First-principles data

Formula & Symmetry & Functional & Remark & Formation enthalpy [eV atom⁻¹] \\
\hline
monoclinic SnCdHgZnS4 & Pm & DFT (PBEsol) & - & -0.4 \\
Ga2AlAsSb2 & P3m1 & DFT-LDA & - & -0.2 \\
tetragonal PdNiCuGa & I-4m2 & rMS-RPBEl & - & -0.4 \\
trigonal Al2Ga2P3As & P3m1 & DFT (PBEsol) & - & -0.4 \\
trigonal W2Mo2S7Se & P3m1 & DFT-LDA & doubtful: it includes the strain energy of another functional's geometry & -1.0 \\
Y4AsP2Te & Cmmm & MS0 & - & -1.7 \\
SrBi2O6 & P-31m & DFT (PBEsol) & - & -1.5 \\
monoclinic Mg3Sn2ZnO6 & Pm & r2SCAN+rVV10 & - & -2.1 \\
orthorhombic NbRu2 & Immm & RPA@PBEsol & doubtful: it includes the strain energy of another functional's geometry & 0.0 \\
trigonal Hf4S3Se2Te3 & P3m1 & r2SCAN+rVV10 & - & -1.2 \\
orthorhombic V5Sn & Cmmm & HSE06 hybrid DFT & doubtful: it includes the strain energy of another functional's geometry & -0.1 \\
SrLiSF & P4/nmm & HSE06 hybrid DFT & - & -2.6 \\
monoclinic Rb2Li2SnO4 & C2/m & HSE06 hybrid DFT & doubtful: it includes the strain energy of another functional's geometry & -1.7 \\
hexagonal NaZnP & P-6m2 & RPA@r2SCAN & - & -0.5 \\
tetragonal Zn2SnSe4 & I-42m & HSE06 hybrid DFT & - & -0.7 \\
orthorhombic In3BP3Sb & Amm2 & r2SCAN+D3(BJ) & - & -0.1 \\